Relaxed structures from a DFT study of Ga at the coincidence interface of Mo(110) with β-Si3N4(0001)

They can include metastable forms and reference structures, such as a clean host or a free molecule. Learned potentials proposed many of the starting structures, and made any amorphous part.

A slab (GaMo89N64Si48), relaxed in r2SCAN with the first 43 atoms held:
202
Lattice="0 7.7175 0 -13.6428 0 0 0 0 36.51" pbc="T T F"
N -2.222 1.028 15.489
N -11.529 1.501 15.456
N -6.637 1.457 15.515
Si -1.19 2.458 15.539
N -9.056 4.964 15.523
N -4.761 5.199 15.489
N -13.46 5.405 15.544
Si -8.401 1.648 15.637
Si -4.013 3.615 15.604
N -2.261 3.849 15.639
Si -1.586 5.47 15.646
Si -10.848 7.625 15.613
Si -7.99 6.339 15.655
N -9.079 0.025 15.752
Si -12.052 2.371 16.849
Si -2.784 0.249 16.934
Si -5.623 1.343 16.92
N -0.108 2.521 16.851
Si -5.175 6.053 16.932
N -4.514 7.683 16.855
N -8.998 2.539 17.006
N -4.45 2.666 16.996
N -11.335 4.028 17.02
Si -9.538 4.213 17.011
Si -12.49 5.491 16.966
N -6.906 6.341 17.044
N -11.491 6.929 17.059
N -2.11 6.243 17.164
Mo -10.009 7.399 18.808
Mo -0.08 2.378 18.908
Mo -10.734 2.497 18.911
Mo -8.019 2.453 18.875
Mo -2.741 2.455 18.899
Mo -0.84 5.131 18.929
Mo -3.559 5.167 18.913
Mo -12.633 7.645 18.93
Mo -7.268 7.608 18.887
Mo -5.392 2.706 18.978
Mo -6.336 5.132 18.998
Mo -1.684 7.586 19.049
Mo -4.545 7.692 19.109
Mo -11.815 4.852 19.179
Mo -9.018 5.067 19.243
N -2.363 4.241 6.619
N -9.1 0.044 6.715
N -2.052 7.691 6.694
N -11.547 1.458 6.889
N -6.644 1.482 6.899
N -9.165 4.959 6.915
N -4.968 5.292 6.873
Si -10.791 0.071 7.144
Si -8.222 1.502 7.147
Si -3.992 4.042 7.107
N -0.078 5.205 7.15
Si -1.655 6.11 7.055
Si -8.286 6.277 7.158
Si -0.918 3.73 7.288
Si -2.848 0.057 8.23
Si -5.604 1.476 8.223
Si -12.09 2.286 8.241
N -4.615 0.045 8.262
N -0.239 2.56 8.294
N -4.425 2.84 8.276
N -11.419 3.913 8.267
Si -9.65 4.095 8.27
Si -5.342 6.152 8.251
N -8.94 2.462 8.367
Si -12.457 5.311 8.377
N -7.115 6.39 8.387
N -11.382 6.715 8.353
N -2.303 6.176 8.648
N -2.278 0.975 9.693
Si -1.26 2.367 9.749
N -9.127 0.043 9.771
N -11.674 1.441 9.755
N -6.591 1.529 9.76
Si -8.352 1.659 9.828
Si -4.051 3.687 9.782
N -2.257 3.806 9.758
N -9.134 4.896 9.793
N -4.886 5.247 9.762
Si -8.088 6.314 9.847
Si -10.896 7.584 9.836
N -13.421 5.363 9.856
Si -1.564 5.423 9.926
Si -2.81 0.172 11.172
Si -5.605 1.43 11.193
Si -12.133 2.29 11.194
N -0.253 2.404 11.187
N -4.527 2.827 11.218
N -11.401 3.893 11.236
Si -9.639 4.078 11.238
Si -5.307 6.111 11.201
N -4.573 7.717 11.194
N -8.873 2.487 11.26
Si -12.433 5.317 11.275
N -7.078 6.315 11.261
N -2.062 6.297 11.332
N -11.371 6.731 11.27
N -2.287 1.02 12.624
N -11.608 1.451 12.633
N -6.599 1.47 12.648
Si -1.238 2.435 12.639
N -4.822 5.248 12.647
N -9.09 0.037 12.729
Si -8.36 1.643 12.706
Si -4.035 3.667 12.674
N -2.272 3.858 12.689
N -9.11 4.918 12.678
N -13.426 5.346 12.714
Si -8.049 6.328 12.721
Si -10.847 7.582 12.709
Si -1.559 5.466 12.754
Si -2.805 0.191 14.073
Si -5.609 1.425 14.085
Si -12.104 2.325 14.051
N -0.225 2.447 14.061
N -8.861 2.486 14.148
N -4.523 2.809 14.115
N -11.38 3.932 14.148
Si -9.605 4.089 14.128
Si -12.422 5.352 14.134
Si -5.284 6.101 14.091
N -4.565 7.716 14.107
N -7.044 6.316 14.152
N -2.079 6.306 14.182
N -11.357 6.759 14.163
Mo -11.745 1.155 21.084
Mo -9.008 1.197 21.112
Mo -1.76 3.773 21.105
Mo -13.57 6.314 21.146
Mo -6.297 1.238 21.184
Mo -3.566 1.245 21.158
Mo -0.849 1.19 21.209
Mo -12.67 3.707 21.193
Mo -7.191 3.767 21.234
Mo -4.475 3.811 21.186
Mo -10.843 6.344 21.192
Mo -2.662 6.337 21.181
Mo -8.093 6.41 21.229
Mo -5.404 6.358 21.186
Mo -9.903 3.723 21.252
Mo -13.575 2.461 23.397
Mo -10.842 2.463 23.403
Mo -8.108 2.475 23.42
Mo -5.375 2.487 23.407
Mo -2.657 2.491 23.405
Mo -11.763 5.049 23.412
Mo -0.84 5.046 23.393
Mo -9.033 5.059 23.432
Mo -6.302 5.054 23.419
Mo -3.569 5.061 23.399
Mo -12.659 7.614 23.41
Mo -9.941 7.635 23.392
Mo -7.207 7.638 23.398
Mo -4.476 7.635 23.412
Mo -1.755 7.626 23.385
Mo -11.755 1.181 25.624
Mo -9.037 1.188 25.648
Mo -6.298 1.197 25.638
Mo -3.565 1.199 25.63
Mo -0.839 1.199 25.626
Mo -12.666 3.761 25.617
Mo -9.938 3.757 25.63
Mo -7.208 3.765 25.642
Mo -4.478 3.772 25.64
Mo -1.752 3.769 25.623
Mo -13.582 6.342 25.627
Mo -10.849 6.332 25.643
Mo -8.123 6.337 25.645
Mo -5.389 6.347 25.635
Mo -2.651 6.342 25.639
Mo -13.583 2.466 27.837
Mo -11.752 5.06 27.842
Mo -10.878 2.491 27.892
Mo -8.122 2.468 27.87
Mo -5.388 2.48 27.879
Mo -2.66 2.484 27.872
Mo -9.029 5.045 27.88
Mo -6.299 5.046 27.881
Mo -0.815 5.037 27.887
Mo -3.571 5.057 27.865
Mo -12.669 7.622 27.87
Mo -9.946 7.61 27.877
Mo -7.213 7.622 27.875
Mo -4.479 7.623 27.873
Mo -1.75 7.634 27.872
Mo -11.719 1.16 29.987
Mo -9.043 1.154 30
Mo -6.306 1.198 29.995
Mo -3.556 1.198 29.998
Mo -0.795 1.243 30.003
Mo -9.901 3.712 29.986
Mo -7.213 3.76 30.008
Mo -4.473 3.767 30.008
Mo -1.79 3.809 29.978
Mo -10.899 6.283 30.005
Mo -8.137 6.328 29.998
Mo -5.383 6.325 29.993
Mo -13.623 6.362 29.985
Mo -2.651 6.377 29.996
Ga -12.668 3.762 30.211

A slab (GaMo90N64Si48), relaxed in r2SCAN with the first 43 atoms held:
203
Lattice="0 7.7175 0 -13.6428 0 0 0 0 36.51" pbc="T T F"
N -2.222 1.028 15.489
N -11.529 1.501 15.456
N -6.637 1.457 15.515
Si -1.19 2.458 15.539
N -9.056 4.964 15.523
N -4.761 5.199 15.489
N -13.46 5.405 15.544
Si -8.401 1.648 15.637
Si -4.013 3.615 15.604
N -2.261 3.849 15.639
Si -1.586 5.47 15.646
Si -10.848 7.625 15.613
Si -7.99 6.339 15.655
N -9.079 0.025 15.752
Si -12.052 2.371 16.849
Si -2.784 0.249 16.934
Si -5.623 1.343 16.92
N -0.108 2.521 16.851
Si -5.175 6.053 16.932
N -4.514 7.683 16.855
N -8.998 2.539 17.006
N -4.45 2.666 16.996
N -11.335 4.028 17.02
Si -9.538 4.213 17.011
Si -12.49 5.491 16.966
N -6.906 6.341 17.044
N -11.491 6.929 17.059
N -2.11 6.243 17.164
Mo -10.009 7.399 18.808
Mo -0.08 2.378 18.908
Mo -10.734 2.497 18.911
Mo -8.019 2.453 18.875
Mo -2.741 2.455 18.899
Mo -0.84 5.131 18.929
Mo -3.559 5.167 18.913
Mo -12.633 7.645 18.93
Mo -7.268 7.608 18.887
Mo -5.392 2.706 18.978
Mo -6.336 5.132 18.998
Mo -1.684 7.586 19.049
Mo -4.545 7.692 19.109
Mo -11.815 4.852 19.179
Mo -9.018 5.067 19.243
Ga -3.373 0.964 5.378
N -9.145 0.024 6.705
N -2.458 4.313 6.663
N -2.304 7.629 6.652
Si -4.165 3.887 6.842
N -5.03 5.28 6.832
N -11.585 1.442 6.873
N -6.702 1.459 6.895
N -9.216 4.941 6.904
Si -10.832 0.055 7.139
Si -8.282 1.484 7.147
Si -1.811 6.011 7.051
Si -8.329 6.255 7.146
N -0.222 5.189 7.273
Si -1.175 3.78 7.657
Si -5.675 1.485 8.23
Si -12.138 2.277 8.22
N -4.497 2.824 8.249
Si -5.402 6.117 8.21
N -4.692 0.04 8.252
Si -2.957 0.074 8.324
N -0.273 2.496 8.318
N -11.474 3.908 8.256
Si -9.701 4.087 8.268
N -8.986 2.454 8.366
Si -12.511 5.31 8.381
N -7.161 6.373 8.376
N -11.423 6.706 8.35
N -2.287 6.276 8.675
N -2.168 3.826 9.514
N -2.334 0.998 9.729
N -11.697 1.437 9.745
Si -4.088 3.698 9.689
N -4.892 5.258 9.726
N -9.156 0.036 9.761
N -6.628 1.535 9.763
Si -8.391 1.654 9.829
Si -1.224 2.309 9.779
N -9.168 4.89 9.785
Si -8.121 6.306 9.84
Si -10.923 7.58 9.833
N -13.42 5.384 9.892
Si -1.531 5.485 9.931
N -4.595 0.002 11.177
Si -2.844 0.171 11.212
Si -5.614 1.45 11.18
Si -12.129 2.284 11.196
N -0.26 2.383 11.207
N -4.499 2.844 11.165
N -11.413 3.89 11.234
Si -9.652 4.076 11.241
Si -5.327 6.108 11.184
N -7.094 6.304 11.242
N -8.893 2.485 11.259
Si -12.427 5.32 11.3
N -2.08 6.295 11.337
N -11.374 6.732 11.274
N -2.299 1.016 12.636
N -11.608 1.451 12.631
N -6.595 1.492 12.636
Si -4.04 3.673 12.649
N -2.272 3.856 12.63
N -4.829 5.251 12.626
N -9.086 0.038 12.718
Si -8.362 1.648 12.707
Si -1.244 2.426 12.656
N -9.117 4.917 12.673
N -13.429 5.347 12.723
Si -8.054 6.324 12.718
Si -10.843 7.583 12.713
Si -1.556 5.463 12.761
Si -2.813 0.187 14.092
Si -5.61 1.432 14.087
Si -12.101 2.324 14.056
N -0.227 2.448 14.058
N -8.861 2.487 14.143
N -4.517 2.814 14.094
N -11.381 3.933 14.139
Si -9.605 4.09 14.134
Si -12.421 5.354 14.147
Si -5.288 6.097 14.091
N -7.046 6.313 14.141
N -4.57 7.715 14.095
N -2.087 6.299 14.177
N -11.356 6.759 14.158
Mo -11.741 1.158 21.086
Mo -9.004 1.203 21.108
Mo -1.759 3.777 21.105
Mo -13.568 6.318 21.147
Mo -6.293 1.242 21.184
Mo -3.562 1.246 21.161
Mo -0.847 1.193 21.206
Mo -12.669 3.71 21.192
Mo -7.19 3.771 21.231
Mo -4.474 3.814 21.183
Mo -10.84 6.348 21.189
Mo -2.662 6.339 21.18
Mo -8.093 6.415 21.232
Mo -5.404 6.362 21.187
Mo -9.903 3.727 21.253
Mo -13.573 2.466 23.394
Mo -10.839 2.47 23.404
Mo -8.106 2.481 23.421
Mo -5.373 2.494 23.407
Mo -2.656 2.499 23.402
Mo -11.759 5.056 23.41
Mo -9.029 5.065 23.43
Mo -6.299 5.06 23.419
Mo -3.564 5.068 23.401
Mo -0.835 5.051 23.394
Mo -12.654 7.619 23.406
Mo -9.943 7.638 23.399
Mo -7.205 7.644 23.4
Mo -4.473 7.641 23.414
Mo -1.747 7.633 23.391
Mo -11.754 1.197 25.629
Mo -9.023 1.201 25.642
Mo -6.293 1.207 25.641
Mo -3.561 1.204 25.629
Mo -0.836 1.202 25.624
Mo -12.66 3.77 25.631
Mo -9.934 3.771 25.634
Mo -7.201 3.776 25.643
Mo -4.472 3.778 25.641
Mo -1.744 3.773 25.627
Mo -13.573 6.345 25.629
Mo -10.843 6.347 25.643
Mo -2.653 6.347 25.633
Mo -8.115 6.351 25.645
Mo -5.382 6.355 25.639
Mo -13.571 2.486 27.87
Mo -10.844 2.49 27.879
Mo -8.116 2.489 27.879
Mo -5.381 2.487 27.878
Mo -2.653 2.487 27.873
Mo -11.754 5.059 27.873
Mo -9.022 5.064 27.882
Mo -6.293 5.06 27.88
Mo -3.564 5.06 27.874
Mo -0.836 5.06 27.875
Mo -12.663 7.634 27.875
Mo -9.936 7.633 27.878
Mo -7.204 7.635 27.881
Mo -4.475 7.631 27.877
Mo -1.747 7.632 27.874
Mo -11.756 1.203 30.003
Mo -9.025 1.204 30.005
Mo -6.293 1.201 30.003
Mo -3.561 1.203 30.005
Mo -0.837 1.204 30.003
Mo -12.66 3.776 30.005
Mo -9.937 3.774 30.005
Mo -7.202 3.776 30.004
Mo -4.47 3.775 30.003
Mo -1.742 3.775 29.999
Mo -13.572 6.346 30.002
Mo -10.843 6.35 30.006
Mo -8.116 6.346 30.005
Mo -5.383 6.348 30.004
Mo -2.654 6.349 30.001
